When tetragonal ordered Cd0.4Hg0.6Se [I-4m2] is calculated with DFT-PBEsol, the heat of formation is -0.3 eV atom⁻¹.